DFT results

At the DFT (PBEsol) level, the (100) surface of SnPtO4 (Cmmm) (6.5 Å film) shows an ionisation energy of 6.44 eV. According to r2SCAN meta-GGA, a neutral C vacancy (V_C) in tetragonal yttrium platinum borocarbide (I4/mmm, tetragonal) (30-atom cell, from the pure elements) has a defect formation enthalpy ΔHf of 1.42 eV. According to r2SCAN+rVV10, tetragonal Ag1 Bi1 Cu2 F8 (I422, tetragonal) has a computed largest energy gap near the Fermi level of 2.108 eV and a computed HOMO-LUMO energy gap ΔEHL of 1.208 eV. At the r2SCAN meta-GGA level, the neutral H interstitial (Hᵢ) in tetragonal B4 Ir4 La1 (P4₂/n, tetragonal) (36-atom cell) shows an electronic density of states near the Fermi level (within about 0.4 eV) of 0.291 states/eV per atom. At the DFT (PBEsol) level, Pb on the Al site (Pb_Al) in B2 cobalt aluminide (1 in 16) shows an electronic density of states near the Fermi level (within about 0.4 eV) of 0.588 states/eV per atom. According to HSE06 hybrid DFT, a (110)-oriented surface of cubic Mo1 Nb2 Ti1 (F-43m, cubic) (9.1 Å film) has an electronic density of states near the Fermi level (within about 0.2 eV) of 0.874 states/eV per atom. According to DFT-LDA, Al on the Ni site (Al_Ni) in rhombohedral B1 Mg2 Ni3 (R-3m, rhombohedral) (1 in 12) has an electronic density of states near the Fermi level (within about 0.4 eV) of 0.415 states/eV per atom. At the MS1 level, tetragonal Nb1 Ni2 (I4/mmm, tetragonal) shows a cell volume per atom of 12.9 Å³ per atom. At the AM05 level, a neutral Ba vacancy (site 1 of 2) in BaO2 (Cmce) (24-atom cell) shows a net spin magnetisation per cell of 2 μ_B and a max. atomic spin moment ms of 0.280 μ_B. According to SevenNet-l3i5 (machine-learned potential), Si substituting for Bi in Sc4BBi2 (I4/mmm) (1 in 10) has a substitutional energy of 0.60 eV. At the DFT (PBEsol) level, Zn on the Fe site (Zn_Fe) (site 1 of 4) in tetragonal Co1 Fe9 Pt2 (P4/mmm, tetragonal) (1 in 18) shows an electronic density of states near the Fermi level (within about 0.4 eV) of 0.803 states/eV per atom, a spin polarisation in the vicinity of the Fermi level of -35.43 %, a net spin magnetisation per cell of 49.49 μ_B and a max. atomic spin moment ms of 2.789 μ_B. According to PBEsol+U, hexagonal P1 Rb1 Zn1 (P6₃/mmc, hexagonal) has a computed min. direct gap of 0.714 eV.